We ran ωB97M-V//ωB97X-D3(BJ) on the reaction TiF(OH)3(g) + e⁻ → TiF(OH)2(g) + OH⁺(g) + 2e⁻ (remark: not checked against measurements) and found that its Eth (thermochemical, 0 K) is 17.34 eV.